Computed values

CHCHCHCH(ads) → CHCHCCH(ads) + H(ads) on hexagonal MoSi2(10-11) (Si termination) by rev-vdW-DF2 (remark: this method missed its lab check) => energy barrier for the surface reaction from the adsorbed initial state 0.83 eV
dissociation of adsorbed EtCp into cyclo[C(CH2CH3)CCHCHCH]* and H* on the Ru(10-15) surface by RPBE//rev-vdW-DF2 => energy barrier for the surface reaction from the adsorbed initial state 0.92 eV
decomposition of surface-bound MoOCl4 to surface-bound MoCl4 and O on Mo(110) with 7.1 coadsorbed CH3 per nm², 1.12 nm² of surface per periodic cell by r²SCAN+rVV10//rev-vdW-DF2 (remark: the same calculation in rev-vdW-DF2 missed its lab check on clean surfaces' barriers; the layer rearranges into a higher form than its reference, and a lower one may exist; the barrier may be too high, as the path starts above the reactants' lowest state) => energy barrier for the surface reaction from the adsorbed initial state 0.83 eV
elementary step Rh(PF3)2* → Rh(PF3)* + PF3* on RhAl(110) with mixed Al/Rh termination by rev-vdW-DF2 (remark: this method missed its lab check; an earlier saddle may be higher) => energy barrier for the surface reaction from the adsorbed initial state 0.62 eV
bond scission in Mo(OH)Cl4* to give MoCl4* and OH* on a β-Mo2N(001) slab terminated by Mo and N atoms by RPBE//rev-vdW-DF2 => energy barrier for the surface reaction from the adsorbed initial state 0.92 eV
reaction H2* → 2 H* on Ir(111) precovered with 2.5 (MeCp) per nm², 1.61 nm² of surface per periodic cell by rev-vdW-DF2 (remark: this method missed its lab check on clean surfaces' barriers; the saddle is mainly another motion than the bond's breaking) => energy barrier for the surface reaction from the adsorbed initial state 0.35 eV, activation barrier for the back reaction starting from separately adsorbed products 1.15 eV, transition-state energy relative to the gas-phase reactant 0.28 eV
BF3* dissociation to BF2* + F* at the (211) surface of rhodium by rev-vdW-DF2 (remark: this method missed its lab check) => energy barrier for the surface reaction from the adsorbed initial state 0.66 eV, transition-state energy relative to the gas-phase reactant 0.40 eV
the reaction TaCp(CO)* → Ta(Cp)* + CO* on N-terminated ε-TaN(10-11) by rev-vdW-DF2 (remark: this method missed its lab check; an earlier saddle may be higher) => energy barrier for the surface reaction from the adsorbed initial state 1.40 eV